DFT results

Al₂GaInN₄ in I4̄2m, #121, +1.2% biaxial strain in the (001) plane by evGW0@r2SCAN → calculated energy gap 3.33 eV
Al₃In₂N₄Sb in R3m, #160 by SevenNet-l3i5 (machine-learned potential) (remark: doubtful: it relaxed to a cell whose proportions differ from the given one's by over 8%) → K_0 96 GPa
S₃SeTiV in P3m1, #156 by SCAN+rVV10 → magnetic moment per atom 0.17 μB/atom
epsilon-In₂S₃, +3% shear strain between [0001] and [1-100] by DFT (PBEsol) → calculated min. direct gap 0.693 eV [lab value: unstrained In2S3 (β, I41/amd): smallest direct gap = 2.03 eV (300 K, optical)]
CoAuBi3 in P21/m by DFT (r2SCAN) → lowest zone-center optical phonon frequency (negative if imaginary) 28.32 1/cm
infinite-layer SrCuO2 in P4/mmm by DFT (r2SCAN) → basal-plane resistivity due to electron-phonon scattering at 300 K 7.219 uOhm cm, phonon-limited resistivity along the c axis at 300 K 849.6 uOhm cm, λ_e-ph 0.151, 300 K electron mean free path 20.36 nm
As₄Cu₂GeSn in I4̄, #82 by hybrid DFT (HSE06) → calculated energy gap 0.00 eV
As₂In₃P in Cmc2₁, #36 by DFT (PBEsol) → K_0 58 GPa